Computed values

Within HSE06, Hf5Ir3 (space group P63/mcm) is found to have a DOS near E_F (about ±0.4 eV) of 0.697 states/eV per atom.